LAK predicts that tetragonal CsRbAgSbI6 in #99 (remark: doubtful: the cell and its end members may not have kept one structure) has a mixing enthalpy with respect to P4/mmm Cs2AgSbI6 and P4/mmm Rb2AgSbI6 of -1.160 meV/atom.